| formula | symmetry | theory | result | experiment |
|---|---|---|---|---|
| ZrCu2Zn (100) | No. 225 | r²SCAN | surface energy γ 2.03 J/m2 | - |
| NaCl-type vanadium monohydride (100) | - | r²SCAN | work function Φ 4.08 eV | - |
| BaMo2As2 | Immm | r²SCAN | D_calc 7.19 g/cm^3; cohesive energy per atom 4.44 eV/atom; total DOS at the Fermi energy 0.408 per eV per atom | - |
| YCl3 (yttrium chloride) | No. 63 | r²SCAN+D4 | E_form -2.68 eV/atom | YCl3 (C2/m): formation enthalpy -982 kJ/mol (298 K) |